Calculated properties

With r²SCAN, we obtain for Cs2Ba2O3 in R-3m a modulus of rigidity of 9 GPa and a Young modulus of 22 GPa. Calculations on IrRbS2 in R-3m, no. 166 with r²SCAN yield a modulus of rigidity of 44 GPa and a Young modulus of 112 GPa. Calculations on NaFeF3 in Cmcm with r2SCAN+U yield a modulus of rigidity of 27 GPa and a Young modulus of 72 GPa. With r²SCAN, we obtain for CuNi3 in I4/mmm, no. 139 a modulus of rigidity of 88 GPa and a Young modulus of 232 GPa.